First-principles data

A Zr atom (bonded to 4 Cl, and to 2 O of the surface) of intact adsorbed ZrCl4 on OH-terminated amorphous SiO₂ (4.1 OH nm⁻²) (coverage 0.69 per nm²) was studied in HSE06 ΔSCF on r²SCAN+rVV10 geometries (remark: its lab check passed, but had no case like this; one small patch, and a learned potential made the glass; the surface is metastable, as it has a lower form; its calibration, in a metal, may not carry over; less sure for a transition metal in a compound), where its zirconium 3d5/2 ionisation energy referred to the adsorbate-free surface's vacuum level after calibration against a single measured line equals 188.20 eV.
gaseous Mo(acac)2⁺ (quartet, cation of: bis(acetylacetonato)molybdenum) was studied in PBE0-D3(BJ)//ωB97X-D3(BJ), where its ΔEel(quartet → doublet) equals 0.56 eV.